DFT results

ωB97X-D3(BJ) gives the protolytic elimination of HBr from ScBr₂F + HF to form ScBrF₂ in the gas phase a d(Sc-Br) for the reacting bond of reactant 1 of 2.43 Å, a first-reactant Mayer bond order for the Sc–Br bond that undergoes reaction of 1.06, a Hirshfeld partial charge on the Sc atom of the first reactant of 0.73 e, a H–F bond length (reacting bond, second reactant) of 0.93 Å and a second-reactant Mayer bond order for the H–F bond that undergoes reaction of 0.97.
ωB97X-D3(BJ) predicts that the pre-reactive complex for the silylation reaction ScBr₃ + Si₂Cl₆ → Sc(SiCl₃)Br₂ + SiBrCl₃ in the gas phase (singlet) has a scissile Sc–Br bond distance of 2.44 Å, a Mayer bond index of the Sc-Br bond that the reaction cleaves of 0.98, a length of the Si-Si bond cleaved in the reaction of 2.34 Å, a Mayer bond index of the scissile Si–Si bond of 0.89, a Sc–Si distance (bond formed in the reaction) of 3.75 Å and a Sc-Si MBO (bond formed on reaction) of 0.00.
ωB97X-D3(BJ) predicts that the metathesis reaction ScHBr₂ + BH₃ → ScH₂Br + BH₂Br in the gas phase has a d(Sc-Br) for the reacting bond of reactant 1 of 2.43 Å, a first-reactant Mayer bond order for the Sc–Br bond that undergoes reaction of 1.06, a Hirshfeld partial charge on the Sc atom of the first reactant of 0.65 e, a B–H bond length (reacting bond, second reactant) of 1.20 Å, a second-reactant Mayer bond order for the B–H bond that undergoes reaction of 0.98 and a charge on the boron centre in the second reactant by Hirshfeld partitioning of 0.18 e.